Computed values

IrPd3 in I4/mmm by r2SCAN -> mean atomic volume 14.6 Å³ per atom
Fe3PtPd2(110) slab in No. 47, 6.5 Å thick film by r2SCAN -> N(E) within ~0.2 eV of E_F 0.671 states/eV per atom, maximum local spin moment 3.290 μB
B19 TiAu by r2SCAN -> net spin moment 0.57 μ_B/atom
In2PSb in No. 46, neutral indium vacancy (V_In) (next to 1 P and 3 Sb), pure-element reservoirs, 32-atom supercell by r2SCAN+D4 (remark: doubtful: it includes the strain energy of another functional's geometry) -> defect formation energy 2.47 eV
CaBiO2I in Cmcm by TM -> computed lowest direct band-gap energy E_dir 3.254 eV
nickel disulfide (NiS2) in No. 58, (100) surface plane, 9.0 Å thick film by SOGGA -> vacuum work function 5.06 eV
In2Al2P3As in R3m by r2SCAN -> computed maximum bandgap in the neighbourhood of the Fermi energy 1.293 eV, computed energy gap between occupied and unoccupied states 1.293 eV
Si2GeSn in No. 160, bismuth atom occupying a tin lattice site (Bi_Sn) (site 1 of 2), site fraction 1/8 by vdW-DF2 -> computed energy gap between occupied and unoccupied states 0.000 eV
Ca4Ir in I41/amd, (001) surface, 8.1 Å film by r2SCAN+SOC -> vacuum work function 2.73 eV
Li2Cu2TeO6 in No. 12, mercury atom occupying a lithium lattice site (Hg_Li), site fraction 1/8 by r2SCAN (remark: doubtful: two programs disagree under PBEsol) -> computed maximum bandgap in the neighbourhood of the Fermi energy 1.340 eV
Pd5Cu3 in No. 65, neutral palladium vacancy (V_Pd) (site 2 of 3), cell size N_atoms = 32 by HSE06 -> N(E) within ~0.4 eV of E_F 0.527 states/eV per atom
Mo5S3Se7 in Cm, neutral Se interstitial, 45-atom cell by rVV10 -> computed maximum bandgap in the neighbourhood of the Fermi energy 0.733 eV, computed energy gap between occupied and unoccupied states 0.733 eV